Calculated properties

Compound  Symmetry  Functional  Isotropic shear modulus [GPa]  E (polycrystalline average) [GPa]  Isotropic Poisson's ratio  Elastic constant C11 [GPa]  Elastic constant C12 [GPa]  Elastic constant C13 [GPa]  observed
half-Heusler SnNiTi  -  HSEsol  81.8  208  0.271  266  94.4  94.4  shear modulus = 67.5 GPa (half-Heusler, isotropic polycrystal, printed as c44, RUS), Young's modulus = 171.6 GPa (half-Heusler, polycrystal, RUS), Poisson's ratio = 0.271 (half-Heusler, polycrystal, hot-pressed)
V2GeC  P63/mmc  revPBE+D3  120  301  0.261  322  139  160  -